First-principles data

Compound & Symmetry & System & Method & Remark & E − E(I-42m ordering) [meV/atom] \\
\hline
Cu2ZnZrSe4 & C2, #5 & - & PET-OMat-S (machine-learned potential) & - & 0.021 \\
MgAg2GeSe4 & Aem2, #39 & - & BEEF-vdW & doubtful: it includes the strain energy of another functional's geometry & 58.18 \\
Cu2HgGeS4 & C2, #5 & - & PBEsol & - & 14.75 \\
Na2CuSbS4 & Pmm2, #25 & - & BEEF-vdW & doubtful: it includes the strain energy of another functional's geometry & 110.7 \\
Ag2CdSnSe4 & Aem2 & - & PBEsol & - & 59.54 \\
MgAgZn2Se4 & C2, #5 & - & r2SCAN+SOC & doubtful: it includes the strain energy of another functional's geometry & -1.415 \\
LiHg2TlTe4 & P1, #1 & - & PBEsol & - & 1.663 \\
YLu3Cu4C4 & Amm2, #38 & - & HSE06 & doubtful: it includes the strain energy of another functional's geometry & 0.261 \\
MgCu2GeTe4 & Amm2 & - & PET-OMat-S (machine-learned potential) & - & 39.11 \\
CuZn2AlTe4 & Aem2, #39 & - & optB86b-vdW & doubtful: it includes the strain energy of another functional's geometry & 9.338 \\
Cu2HgGeTe4 & Aem2, #39 & - & MS-PBEl & doubtful: it includes the strain energy of another functional's geometry & 51.72 \\
BeZnPb2As4 & P1, #1 & - & HSE06 & doubtful: it includes the strain energy of another functional's geometry & 18.43 \\
AgCd2AlS4 & C2, #5 & - & SevenNet-0 (machine-learned potential) & - & 8.762 \\
Cu2HgSnTe4 & C2 & - & HSE06 & - & 3.872 \\
Zn4S2SeTe & C2, #5 & - & HSE06 & - & -10.47 \\
MgBeZn2Se4 & C2 & - & PBEsol & - & 8.731 \\
AuCu2GaS4 & P1, #1 & - & GAM & doubtful: it includes the strain energy of another functional's geometry & 3.060 \\
Ag3AlS4 & Amm2 & - & r2SCAN-L & doubtful: it includes the strain energy of another functional's geometry & 18.55 \\
Cu2GaAlSe4 & Aem2, #39 & - & HSE06 & doubtful: it includes the strain energy of another functional's geometry & 29.46 \\
K2HgSiTe4 & P42/mcm, #132 & P-42m-type order, 0% pairs of dissimilar atoms & SOGGA & - & 48.05 \\
BeCu2SiSe4 & Pmm2 & - & r2SCAN & - & 36.55 \\
Cu2ZnGeS4 & Ama2, #40 & - & HSE06 & - & 2.939 \\
AgZn2GaS4 & C2 & - & r2SCAN-L & doubtful: it includes the strain energy of another functional's geometry & 13.01 \\
Be2CuScTe4 & Ama2 & - & WC & doubtful: it includes the strain energy of another functional's geometry & 9.164 \\